Simulation summary

Compound & Symmetry & Theory & Result & experiment \\
\hline
CoCuGa intermetallic & P2/m & r²SCAN & density 9.13 g/cm³; energy above competing phases 31 meV/atom; cohesive energy 3.92 eV/atom; states at Fermi level 0.32 per eV per atom & - \\
thallium yttrium copper selenide (TlY$_{2}$CuSe$_{4}$) & R3m & r²SCAN & density 6.06 g/cm³; energy above competing phases 23 meV/atom; cohesive energy 4.55 eV/atom & - \\
Cu3Au-type TiIr$_{3}$ & - & r²SCAN & density 18.16 g/cm³; cohesive energy 7.30 eV/atom; states at Fermi level 0.67 per eV per atom & - \\
zirconium copper arsenide (Zr$_{2}$Cu$_{4}$As$_{5}$) & I4/mmm & r²SCAN & density 7.45 g/cm³; energy above competing phases 35 meV/atom; cohesive energy 4.24 eV/atom; states at Fermi level 0.22 per eV per atom & - \\
iron zinc aluminum boride (Fe$_{3}$ZnAlB$_{3}$) & Cmcm & r²SCAN & density 6.48 g/cm³; cohesive energy 4.95 eV/atom; states at Fermi level 0.176 per eV per atom & - \\
TlLuS2 & R-3m & r²SCAN+rVV10 & density 7.49 g/cm³; energy above competing phases -44 meV/atom; cohesive energy 4.96 eV/atom & - \\
β-SrCN$_{2}$ & - & r²SCAN+rVV10 & density 3.12 g/cm³; energy above competing phases -391 meV/atom; cohesive energy 5.82 eV/atom & - \\
PbSb$_{2}$O$_{6}$ & P-31m & r²SCAN & density 6.85 g/cm³; energy above competing phases -82 meV/atom; cohesive energy 4.32 eV/atom & - \\
alpha-Zn$_{3}$(BO$_{3}$)(PO$_{4}$) & - & r²SCAN & density 4.42 g/cm³; energy above competing phases 2 meV/atom; cohesive energy 4.91 eV/atom & density = 4.442 g/cm³ (monoclinic, calculated from X-ray cell) \\
spinel Cd$_{2}$SiO$_{4}$ & - & r²SCAN & density 6.41 g/cm³; energy above competing phases 119 meV/atom; cohesive energy 4.55 eV/atom & - \\
PbLa$_{2}$S$_{3}$F$_{2}$ & P4/nmm & r²SCAN & density 6.11 g/cm³; energy above competing phases 18 meV/atom; cohesive energy 5.40 eV/atom & - \\
Ba$_{2}$Pd$_{2}$BBr$_{2}$ & I4/mmm & r²SCAN+rVV10 & density 6.12 g/cm³; energy above competing phases 166 meV/atom; cohesive energy 4.50 eV/atom; states at Fermi level 0.27 per eV per atom & - \\